Ta2CaLi2O7 (I4/mmm, No. 139) by r2SCAN => DOS effective mass of electrons m_de 1.20 mₑ, effective electron mass m_n* in the direction of lowest mass 0.31 mₑ, vertical energy gap from the conduction band edge to the next band up 0.14 eV, hole density-of-states effective mass 4.26 mₑ, smallest principal effective mass of holes 2.34 mₑ, m_h* along the heaviest direction 5.48 mₑ
1T-platinum disulfide by r²SCAN+D4 => DOS effective mass of electrons m_de 1.22 mₑ, smallest vertical gap to the next band up among states near the conduction band edge 0.90 eV, effective electron mass m_n* in the direction of lowest mass 0.35 mₑ, electron effective mass in the heaviest direction 0.39 mₑ, vertical energy gap from the conduction band edge to the next band up 1.04 eV, hole density-of-states effective mass 3.11 mₑ
SnGaCaN3 (R3m, No. 160) by r2SCAN => DOS effective mass of electrons m_de 0.20 mₑ, effective electron mass m_n* in the direction of lowest mass 0.19 mₑ, electron effective mass in the heaviest direction 0.23 mₑ, vertical energy gap from the conduction band edge to the next band up 1.82 eV, hole density-of-states effective mass 6.07 mₑ, smallest principal effective mass of holes 0.74 mₑ
potassium calcium iodide (KCaI3) (Cmcm, No. 63) by r²SCAN+rVV10 => DOS effective mass of electrons m_de 0.80 mₑ, effective electron mass m_n* in the direction of lowest mass 0.37 mₑ, electron effective mass in the heaviest direction 1.82 mₑ, vertical energy gap from the conduction band edge to the next band up 0.28 eV, hole density-of-states effective mass 1.68 mₑ, smallest principal effective mass of holes 1.50 mₑ